DFT results

Task: estimate the PBEsol on rescaled r²SCAN geometries result for cleavage through a sheet of Ge on Mo sites in the (100) plane of Mo (Im-3m) (2.52 Ge per nm² or 1 per 4 primitive cells of the plane, neutral cell, cut between atomic planes 1.58 Å apart) (remark: not checked against measurements; may be of another magnetic state).
Answer: change in rigid work of separation per Ge atom relative to the pure crystal -2.09 eV, ideal cleavage strength (rigid separation, estimated at the opening where the r2SCAN stress peaks) 39.1 GPa and relative change in peak traction compared with the pure crystal, estimated at the r2SCAN peak opening -7.3 %